Simulation summary

Q: What does r²SCAN give for B interstitial at the C core of the vacancy-type Frank partial in carborundum (P63mc) (4H polytype, Burgers vector 1/4[0001], line along ⟨11-20⟩, fault plane (0001), lowest core structure found, one defect per 12.3 Å of line) (remark: not checked against measurements)?
A: The Fermi level above the bulk VBM at which the defect at the core changes between charge states +2 and 0 is 0.66 eV, the +3/+2 charge-state transition energy in the bulk crystal, away from the dislocation, referenced to the bulk valence band edge is 0.56 eV, the +2/+1 charge-state transition energy in the bulk crystal, away from the dislocation, referenced to the bulk valence band edge is 1.12 eV and the +1/-1 charge-state transition energy in the bulk crystal, away from the dislocation, referenced to the bulk valence band edge is 2.16 eV.

Task: estimate the r²SCAN result for Al-site Zn in the core of the 30° Al-core Shockley partial in aluminium arsenide (F-43m) (Burgers vector 1/6⟨112⟩, line along ⟨110⟩, glide plane (111), core structure: glide set, with its core atoms paired along the line, one defect per 16.1 Å of line) (remark: not checked against measurements).
Answer: 0/-1 charge-state transition energy in the bulk crystal, away from the dislocation, referenced to the bulk valence band edge 0.10 eV